Crystal & Functional & Valence offset (film less substrate) [eV] & Conduction offset (film less substrate) [eV] \\
\hline
tetragonal BiOF(001) with a tetragonal AlInP₂(001) [zincblende (100)] overlayer & r2SCAN+rVV10 with HSE06 band edges & 2.74 & 0.725 \\
tetragonal InGaAs₂(001) [zincblende (100)] with a tetragonal Ba₂ZrO₄(001) overlayer & r2SCAN+rVV10 with HSE06 band edges & -2.66 & 1.39 \\